We ran a fit to the RPA's screening (on r2SCAN's bands) on WTe3O12 (R-3) and found that its inverse screening length is 1.37 Å⁻¹.